hybrid DFT (HSE06) run on BiMg4Rb4As3 (space group I4mm) finished: energy of mixing from RbMgAs and RbMgBi in the P4/nmm structure = 16.06 meV/atom